Task: estimate the DFT-LDA result for MoCrAs4 in Cm.
Answer: electronic density of states near the Fermi level (within about 0.4 eV) 0.530 states/eV per atom

Q: What does HSE06 hybrid DFT give for molybdenum on the scandium site (14-fold site) in Sc4O in C2/c (1 in 24)?
A: The electronic density of states near the Fermi level (within about 0.4 eV) is 0.497 states/eV per atom, the spin polarization near the Fermi level is -29.00 %, the M_tot per cell is 12.1 μ_B and the largest single-site spin moment (m_max) is 0.677 μ_B.

Q: What does HISS give for antimony on the silicon site in Ir2AuSi2 in I4/mmm (1 in 18)?
A: The electronic density of states near the Fermi level (within about 0.4 eV) is 0.139 states/eV per atom.

Q: What does DFT-LDA give for NiAg3Al in Cm?
A: The electronic density of states near the Fermi level (within about 0.4 eV) is 0.708 states/eV per atom.

Task: estimate the HSE12 result for Fe3Co2Pt3Ni4 in Pm.
Answer: electronic density of states near the Fermi level (within about 0.4 eV) 0.224 states/eV per atom, spin polarization near the Fermi level -24.20 % and largest single-site spin moment (m_max) 3.593 μ_B

Task: estimate the rVV10 result for silver on the gold site (site 4 of 4) in Au9CuIn2 in P4/mmm (1 in 18).
Answer: electronic density of states near the Fermi level (within about 0.4 eV) 0.324 states/eV per atom

Task: estimate the DFT (PBEsol) result for neutral antisite copper on the nickel sublattice in NiAu4Cu3 in Pmmm (32-atom cell).
Answer: electronic density of states near the Fermi level (within about 0.4 eV) 0.425 states/eV per atom

Task: estimate the vdW-DF2 result for TiNbCo2Cu in Pmc21.
Answer: electronic density of states near the Fermi level (within about 0.4 eV) 0.867 states/eV per atom

Task: estimate the HSE12 result for Hg substituting for Ga (5-fold site) in Sr2AgZn4Ga3 in C222 (1 in 9).
Answer: electronic density of states near the Fermi level (within about 0.4 eV) 0.320 states/eV per atom

Q: What does HSE06+D3(BJ) give for phosphorus on the sulfur site (next to 3 W) in ordered W0.5Mo0.5STe in P21/m (1 in 8)?
A: The electronic density of states near the Fermi level (within about 0.4 eV) is 0.271 states/eV per atom.

Q: What does HSE06 hybrid DFT give for Si substituting for Al in AlTaC2 in P3m1 (1 in 9)?
A: The electronic density of states near the Fermi level (within about 0.4 eV) is 0.066 states/eV per atom.

Q: What does rVV10 give for NbPdCu4 in F-43m?
A: The electronic density of states near the Fermi level (within about 0.4 eV) is 0.542 states/eV per atom.

Task: estimate the r²SCAN+rVV10 result for lutetium on the zirconium site in CdI2-type ZrTe2 (1 in 9).
Answer: electronic density of states near the Fermi level (within about 0.4 eV) 0.212 states/eV per atom

Q: What does LAK give for a neutral Al interstitial in AgGaAl5 in P4/mmm (28-atom cell)?
A: The electronic density of states near the Fermi level (within about 0.4 eV) is 0.334 states/eV per atom.

Task: estimate the r²SCAN+SOC result for germanium on the silicon site in Mn5Si3-type Nb5Si3 (1 in 12) (remark: doubtful: the cells may differ in a second way, such as a distortion that only some of them made, so their differences needn't come from the stated change).
Answer: electronic density of states near the Fermi level (within about 0.4 eV) 0.578 states/eV per atom

Task: estimate the HSE06 hybrid DFT result for Ti3TaC2N2 in R-3m.
Answer: electronic density of states near the Fermi level (within about 0.4 eV) 0.299 states/eV per atom